HSEsol gives a neutral vacant Ni site (site 2 of 3) in Ni<sub>5</sub>Si (nickel silicide) (space group Cmmm) (36-atom cell) a largest spin moment on one atom of 0.801 μB.

PBEsol predicts that a (10-11)-oriented surface of ScVO<sub>3</sub> (scandium vanadium oxide) (space group R-3) (8.5 Å film) has a largest spin moment on one atom of 1.654 μB.

PBEsol predicts that KFeFCl<sub>2</sub> (space group P4/mmm) has a largest spin moment on one atom of 3.260 μB.

r2SCAN gives a (110)-oriented surface of Cs<sub>2</sub>NaTiCl<sub>6</sub> (cesium sodium titanium chloride) (space group Fm-3m) (10.9 Å film) a largest spin moment on one atom of 0.882 μB.